First-principles data

| Compound | Space group | Method | Remark | Result |
|---|---|---|---|---|
| ordered Mg0.5Hg0.5PbTe2 | P2/m, monoclinic | PBEsol | - | shear modulus (VRH average) 17.68 GPa; VRH-averaged elastic modulus E 47.27 GPa; ν (Hill average) 0.337; longitudinal sound speed in the polycrystalline material 3.000 km s⁻¹; polycrystalline transverse sound velocity 1.488 km s⁻¹; Θ_D (elastic) 160.2 K |
| NbHf2CN2 | Imm2, orthorhombic | SevenNet-l3i5 (machine-learned potential) | - | shear modulus (VRH average) 125.4 GPa; VRH-averaged elastic modulus E 324.4 GPa; ν (Hill average) 0.294; longitudinal sound speed in the polycrystalline material 6.077 km s⁻¹; polycrystalline transverse sound velocity 3.284 km s⁻¹; Θ_D (elastic) 481.1 K |
| W2Ta2CN3 | P3m1, trigonal | MACE-MPA-0 (machine-learned potential) | - | shear modulus (VRH average) 124.3 GPa; VRH-averaged elastic modulus E 333.5 GPa; C11 548.4 GPa; C12 256.2 GPa; C13 227.7 GPa; C33 633.7 GPa |
| Ga3P2As | Pmn21, orthorhombic | PET-OMAD-S (machine-learned potential) | - | shear modulus (VRH average) 42.64 GPa; VRH-averaged elastic modulus E 107.1 GPa; ν (Hill average) 0.256; calculated Vickers hardness (empirical relation) 6.439 GPa; longitudinal sound speed in the polycrystalline material 5.331 km s⁻¹; polycrystalline transverse sound velocity 3.053 km s⁻¹ |
| AgKRbSb | Ama2, orthorhombic | MACE-MPA-0 (machine-learned potential) | - | shear modulus (VRH average) 6.15 GPa; VRH-averaged elastic modulus E 16.38 GPa; highest zone-center phonon frequency of the computed cell 185.0 cm^-1; E_mix (ref. Rb2AgSb and K2AgSb, both Cmcm) 6.723 meV atom⁻¹; ν (Hill average) 0.332; longitudinal sound speed in the polycrystalline material 2.479 km s⁻¹ |
| ScBaTe2F | P4/mmm, tetragonal | PBEsol | - | shear modulus (VRH average) 32.62 GPa; VRH-averaged elastic modulus E 81.68 GPa; C11 110.0 GPa; C12 29.63 GPa; C13 20.54 GPa; C33 132.8 GPa |
| Tl2CuAgS4 | I-4, tetragonal | PBEsol | - | shear modulus (VRH average) 18.34 GPa; VRH-averaged elastic modulus E 50.09 GPa; C11 74.54 GPa; C12 55.31 GPa; C13 55.44 GPa; C33 77.83 GPa |
| SnCdAg2S3Se | Cm, monoclinic | PBEsol | - | shear modulus (VRH average) 15.02 GPa; VRH-averaged elastic modulus E 41.54 GPa; ν (Hill average) 0.383; longitudinal sound speed in the polycrystalline material 3.879 km s⁻¹; polycrystalline transverse sound velocity 1.690 km s⁻¹; Θ_D (elastic) 195.5 K |
| AlSc2Si2 | Immm, orthorhombic | MACE-MPA-0 (machine-learned potential) | - | shear modulus (VRH average) 67.63 GPa; VRH-averaged elastic modulus E 165.2 GPa; ν (Hill average) 0.221; longitudinal sound speed in the polycrystalline material 7.593 km s⁻¹; polycrystalline transverse sound velocity 4.542 km s⁻¹; Θ_D (elastic) 576.0 K |
| Mn3VNb2 | P4/mmm, tetragonal | MACE-MPA-0 (machine-learned potential) | - | shear modulus (VRH average) 71.23 GPa; VRH-averaged elastic modulus E 193.9 GPa; C11 374.0 GPa; C12 149.5 GPa; C13 168.8 GPa; C33 376.2 GPa |
| YAsS2 | Cm, monoclinic | PET-MAD-S 1.6+D3(BJ) (machine-learned potential) | - | shear modulus (VRH average) 16.88 GPa; VRH-averaged elastic modulus E 43.59 GPa; ν (Hill average) 0.292; longitudinal sound speed in the polycrystalline material 4.024 km s⁻¹; polycrystalline transverse sound velocity 2.182 km s⁻¹; Θ_D (elastic) 242.5 K |
| Nb2TaZrN4 | P3m1, trigonal | MACE-MPA-0 (machine-learned potential) | - | shear modulus (VRH average) 170.4 GPa; VRH-averaged elastic modulus E 435.3 GPa; C11 573.2 GPa; C12 201.5 GPa; C13 210.5 GPa; C33 541.4 GPa |
| GaPd2Si | P4/mmm, tetragonal | PET-OMat-S (machine-learned potential) | - | shear modulus (VRH average) 25.03 GPa; VRH-averaged elastic modulus E 70.41 GPa; C11 173.1 GPa; C12 114.7 GPa; C13 108.0 GPa; C33 137.0 GPa |
| ZnNaSb | P63/mmc, hexagonal | PET-MAD-S 1.6 (machine-learned potential) | - | shear modulus (VRH average) 29.26 GPa; VRH-averaged elastic modulus E 67.78 GPa; C11 107.1 GPa; C12 30.72 GPa; C13 1.81 GPa; C33 48.41 GPa |
| Ru2HfGe | P4/mmm, tetragonal | PBEsol | - | shear modulus (VRH average) 98.89 GPa; VRH-averaged elastic modulus E 259.8 GPa; C11 337.3 GPa; C12 178.1 GPa; C13 177.3 GPa; C33 348.3 GPa |
| Mg2V2O7 | C2/m | PET-OMAD-S (machine-learned potential) | - | shear modulus (VRH average) 42.63 GPa; VRH-averaged elastic modulus E 113.3 GPa; ν (Hill average) 0.329; longitudinal sound speed in the polycrystalline material 7.133 km s⁻¹; polycrystalline transverse sound velocity 3.598 km s⁻¹; Θ_D (elastic) 524.1 K |
| Ca3TaN3 | Cmcm | MACE-MPA-0 (machine-learned potential) | - | shear modulus (VRH average) 42.88 GPa; VRH-averaged elastic modulus E 109.2 GPa; ν (Hill average) 0.274; longitudinal sound speed in the polycrystalline material 5.366 km s⁻¹; polycrystalline transverse sound velocity 2.996 km s⁻¹; Θ_D (elastic) 385.9 K |
| YLaO3 | P21/m, monoclinic | PBEsol | - | shear modulus (VRH average) 39.40 GPa; VRH-averaged elastic modulus E 107.3 GPa; ν (Hill average) 0.361; longitudinal sound speed in the polycrystalline material 5.371 km s⁻¹; polycrystalline transverse sound velocity 2.503 km s⁻¹ |
| ordered Hg0.5Zn0.5S0.5Te0.5 | I212121, orthorhombic | LDA | - | shear modulus (VRH average) 21.56 GPa; VRH-averaged elastic modulus E 57.83 GPa; ν (Hill average) 0.341; longitudinal sound speed in the polycrystalline material 3.603 km s⁻¹; polycrystalline transverse sound velocity 1.769 km s⁻¹; Θ_D (elastic) 200.6 K |
| InB3P2Sb2 | C2, monoclinic | PBEsol | - | shear modulus (VRH average) 68.43 GPa; VRH-averaged elastic modulus E 168.1 GPa; ν (Hill average) 0.228; calculated Vickers hardness (empirical relation) 10.33 GPa; longitudinal sound speed in the polycrystalline material 5.996 km s⁻¹; polycrystalline transverse sound velocity 3.559 km s⁻¹ |
| HgSnSe2 | P4/mmm | SevenNet-l3i5 (machine-learned potential) | - | shear modulus (VRH average) 20.75 GPa; VRH-averaged elastic modulus E 54.70 GPa; C11 76.52 GPa; C12 45.36 GPa; C13 28.66 GPa; C33 92.12 GPa |
| Pb3Ca2O8 | C2/m, monoclinic | PBEsol | - | shear modulus (VRH average) 36.12 GPa; VRH-averaged elastic modulus E 96.36 GPa; ν (Hill average) 0.334; longitudinal sound speed in the polycrystalline material 4.555 km s⁻¹; polycrystalline transverse sound velocity 2.275 km s⁻¹ |
| BaSr2Ga3 | P-1 | PET-OMAD-S (machine-learned potential) | - | shear modulus (VRH average) 24.56 GPa; VRH-averaged elastic modulus E 56.27 GPa; highest zone-center phonon frequency of the computed cell 227.4 cm^-1; E_mix (ref. BaGa and SrGa, both R-3m) -0.662 meV atom⁻¹; ν (Hill average) 0.146; longitudinal sound speed in the polycrystalline material 3.784 km s⁻¹ |
| CaScCu2Si2 | P-3m1 | SevenNet-0 (machine-learned potential) | - | shear modulus (VRH average) 33.73 GPa; VRH-averaged elastic modulus E 87.97 GPa; C11 156.1 GPa; C12 64.73 GPa; C13 48.52 GPa; C33 81.29 GPa |
| NaGeO6I | P312, trigonal | PBEsol+D3(BJ) | - | shear modulus (VRH average) 40.21 GPa; VRH-averaged elastic modulus E 101.8 GPa; C11 236.5 GPa; C12 104.4 GPa; C13 22.14 GPa |
| TaLaN2O | Pmc21, orthorhombic | PBEsol | - | shear modulus (VRH average) 100.2 GPa; VRH-averaged elastic modulus E 254.6 GPa; ν (Hill average) 0.271; longitudinal sound speed in the polycrystalline material 5.873 km s⁻¹; polycrystalline transverse sound velocity 3.293 km s⁻¹ |
| AlLaO3 | P21/m, monoclinic | PET-OMAD-S (machine-learned potential) | doubtful: it relaxed to a cell whose proportions differ from the given one's by over 8% | shear modulus (VRH average) 49.04 GPa; VRH-averaged elastic modulus E 123.5 GPa; ν (Hill average) 0.259; longitudinal sound speed in the polycrystalline material 5.580 km s⁻¹; polycrystalline transverse sound velocity 3.183 km s⁻¹; Θ_D (elastic) 430.2 K |
| MgIrZn | Imma | PET-OMat-S (machine-learned potential) | - | shear modulus (VRH average) 59.35 GPa; VRH-averaged elastic modulus E 153.9 GPa; ν (Hill average) 0.296; longitudinal sound speed in the polycrystalline material 4.607 km s⁻¹; polycrystalline transverse sound velocity 2.478 km s⁻¹; Θ_D (elastic) 325.9 K |
| LiPbNO | R3m | PBEsol | - | shear modulus (VRH average) 29.68 GPa; VRH-averaged elastic modulus E 77.91 GPa; C11 151.9 GPa; C12 58.84 GPa; C13 32.62 GPa; C33 96.14 GPa |
| ZrS2 | P21/m, monoclinic | PET-OMAD-S (machine-learned potential) | - | shear modulus (VRH average) 40.32 GPa; VRH-averaged elastic modulus E 103.2 GPa; ν (Hill average) 0.280; longitudinal sound speed in the polycrystalline material 5.477 km s⁻¹; polycrystalline transverse sound velocity 3.025 km s⁻¹; Θ_D (elastic) 372.8 K |
| SrVZnF6 | P312 | MACE-MPA-0+D3(BJ) (machine-learned potential) | - | shear modulus (VRH average) 25.50 GPa; VRH-averaged elastic modulus E 68.43 GPa; C11 110.1 GPa; C12 62.91 GPa; C13 59.10 GPa; C33 79.49 GPa |
| LaAt3 | Cmcm, orthorhombic | PET-MAD-S 1.6+D3(BJ) (machine-learned potential) | - | shear modulus (VRH average) 11.96 GPa; VRH-averaged elastic modulus E 30.93 GPa; ν (Hill average) 0.293 |